| Compound | Space group | Functional | Near-Fermi-level density of states (DOS, window half-width ≈ 0.2 eV) [states/eV per atom] |
|---|---|---|---|
| PbCd | P-6m2 | LDA+SOC | 0.444 |